1. Cu2ScGaO4 (P-3m1): PBE (remark: doubtful) orientationally averaged effective hole mass (harmonic average) 1.372 m_0
2. ScB7N8 (Cm), +1% uniaxial strain along [010]: LDA (remark: doubtful) orientationally averaged effective hole mass (harmonic average) 1.725 m_0
3. Zn3Ge3P4Cl4 (Imm2): PBE (remark: doubtful: the gap is so narrow that the bands may be inverted) orientationally averaged effective hole mass (harmonic average) 0.514 m_0
4. CdInS2Cl (P2/m): r2SCAN orientationally averaged effective hole mass (harmonic average) 1.028 m_0
5. InAlS3 (Cm), ε = -3% along [010], all other strain components zero: LDA orientationally averaged effective hole mass (harmonic average) 0.555 m_0
6. NaLuS2 (R-3m): PBEsol+D3 orientationally averaged effective hole mass (harmonic average) 0.466 m_0
7. Pb2SnTiO6 (P4mm): r²SCAN+rVV10 orientationally averaged effective hole mass (harmonic average) 0.613 m_0, Voigt–Reuss–Hill shear modulus 64.62 GPa, E_Hill 167.3 GPa, C11 288.1 GPa, C12 87.86 GPa
8. CdHgZn2Se4 (P3m1), on the lattice of CdHgZn2S4: LDA orientationally averaged effective hole mass (harmonic average) 0.162 m_0
9. CaPbF4 (P4/mmm): PBE orientationally averaged effective hole mass (harmonic average) 2.463 m_0, Voigt–Reuss–Hill shear modulus 28.43 GPa, E_Hill 75.35 GPa, C11 104.2 GPa, C12 57.36 GPa
10. ordered Zr0.75Ti0.25O2 (Amm2), uniaxial [100] strain of -0.5%: optB88-vdW (remark: doubtful) orientationally averaged effective hole mass (harmonic average) 1.816 m_0
11. ordered GaTe0.25Se0.5S0.25 (P3m1): PBE+D3(BJ) (remark: doubtful) orientationally averaged effective hole mass (harmonic average) 0.382 m_0
12. K2CuAs (Cmcm), at 3 GPa: r²SCAN+D3(BJ) orientationally averaged effective hole mass (harmonic average) 2.341 m_0
13. 2H-SiC (P63mc), -1.2% biaxial strain in the (10-10) plane: PBE orientationally averaged effective hole mass (harmonic average) 0.765 m_0 [measured: unstrained SiC (phase not stated): hole mass 1 m_e (mean value)]
14. ZrSiO4 (P21): PBE (remark: doubtful) orientationally averaged effective hole mass (harmonic average) 3.796 m_0
15. GaAlBN3 (Cm), pressure: 16 GPa: r²SCAN+D3(BJ) (remark: doubtful) orientationally averaged effective hole mass (harmonic average) 0.878 m_0
16. Ga6AlP2As5 (R3m): r2SCAN orientationally averaged effective hole mass (harmonic average) 0.186 m_0